Computed values

At the HSE06 level, Br_O in hexagonal La2O3 (space group P-3m1, #164) (on the 1a site with 6 La + 6 O neighbours at a mean 2.94 Å) (remark: this charge state isn't settled) shows a distance from the Br atom to its nearest neighbour, La (charge -1) of 2.93 Å and a displacement of the Br atom from the lattice site (charge -1) of 0.00 Å.